Calculated properties

At the DFT (r2SCAN) level, IrPt2Sb6 (space group P-31m) shows a colour CIELAB (L*) of 81, a colour CIELAB (a*) of 0.00, a colour CIELAB (b*) of -3 and a colour CIELAB (C*) of 3.

At the r2SCAN+U+rVV10 level, MnGaCl5 (space group C2/c) shows an electron effective mass of 0.62 m_e.

At the DFT (r2SCAN) level, La6Pt5 (space group C2/m) shows a plasma frequency of 2.95 eV, a rms Fermi velocity of 3.59 ×10⁵ m/s, a resistivity times mean free path of 22.2 ×10⁻¹⁶ Ω m², a lowest plasma frequency of 2.69 eV, a highest plasma frequency of 3.13 eV and a resistivity times mean free path along best axis of 19.6 ×10⁻¹⁶ Ω m².

At the r2SCAN+rVV10 level, C14H10Cl3NO4 (space group C2) shows an electron density of states mass of 12 m_e, an effective density of conduction states at 300 K of 1.1e+21 per cm³, a distance to the next conduction band of 0.00 eV, a hole mass of 5.7 m_e, a hole density of states mass of 4.4 m_e and an effective density of valence states at 300 K of 2.3e+20 per cm³.

At the DFT (r2SCAN) level, NiSn2Te2F2 (space group P-4m2) shows a field gradient Vzz (Ni) of 2.90 ×10²¹ V/m², a field gradient's asymmetry (Ni) of 0.00, a quadrupole coupling size (Ni) of 11.4 MHz, a highest NQR line (Ni) of 5.68 MHz, a field gradient Vzz (Sn) of 6.66 ×10²¹ V/m² and a field gradient's asymmetry (Sn) of 0.44.

At the DFT (r2SCAN) level, Ag3PoF7 (space group Cm) shows a field gradient Vzz (Po) of -6.09 ×10²¹ V/m² and a field gradient's asymmetry (Po) of 0.09.

According to DFT (r2SCAN), Y2TaRu5Si2 (space group P4/mbm) has a bulk modulus of 201 GPa.

At the DFT (r2SCAN) level, KGaH2 (space group Cmcm) shows an electron effective mass of 0.15 m_e.